Computed values

r²SCAN+rVV10 gives Ba3P4Pd (Immm) a mean atomic volume of 27.3 A^3/atom.

r2SCAN gives MnNi3Zn2 (P4/mmm) a mean atomic volume of 11.8 A^3/atom.

r2SCAN gives Al3CuHf2 (R-3m) a mean atomic volume of 16.4 A^3/atom.

r2SCAN predicts that Ge3O8Sr2 (P2_1/c) has a mean atomic volume of 15.2 A^3/atom.

r2SCAN predicts that Ge2In2Zr5 (Cmce) has a mean atomic volume of 21.4 A^3/atom.

r²SCAN+U gives Fe2Li2O6Si (C222) a mean atomic volume of 13.8 A^3/atom.

r2SCAN predicts that InLi2Sn (Pmmn) has a mean atomic volume of 20.0 A^3/atom.

r2SCAN predicts that GaMnZr (Amm2) has a mean atomic volume of 16.9 A^3/atom.